Sc₄In₃Ge (Pmm2) by r2SCAN meta-GGA => ΔEf -0.53 eV atom⁻¹
Fr₂RbYBr₆ (Fm3̄m) by r2SCAN+rVV10 => ΔEf -2.08 eV atom⁻¹
Sc₅Ru₄Pb (P4/mmm) by r2SCAN meta-GGA => ΔEf -0.58 eV atom⁻¹
Pd₅Sn₂ (Ibam) by r2SCAN meta-GGA => ΔEf -0.49 eV atom⁻¹
Y3ScO (Pm-3m) by r2SCAN meta-GGA => ΔEf -1.19 eV atom⁻¹
CuMn2CrO6 (P1) by r2SCAN+U => ΔEf -1.78 eV atom⁻¹
MgNi₂Si₂ (Cmcm) by r2SCAN meta-GGA => ΔEf -0.40 eV atom⁻¹
MnH3C7O3 (P-1) by r2SCAN+rVV10 => ΔEf -0.35 eV atom⁻¹
LuMg₃Rh₄ (R3̄m) by r2SCAN meta-GGA => ΔEf -0.64 eV atom⁻¹
Ba₅As₂OSe (Cmc2₁) by r2SCAN+rVV10 => ΔEf -1.89 eV atom⁻¹
Na₂Mn₂Cl₃F₃ (R32) by r2SCAN+U => ΔEf -2.37 eV atom⁻¹
Hf₃CoC (Cmcm) by r2SCAN meta-GGA => ΔEf -0.56 eV atom⁻¹
FeIr4 (I4/m) by r2SCAN meta-GGA => ΔEf -0.08 eV atom⁻¹
Sc₃P₂S (Immm) by r2SCAN meta-GGA => ΔEf -1.90 eV atom⁻¹
Na2EuSiO4 (I-42m) by r2SCAN meta-GGA => ΔEf -2.63 eV atom⁻¹
Ba₂MgAs₂ (P2₁/c) by r2SCAN+rVV10 => ΔEf -1.28 eV atom⁻¹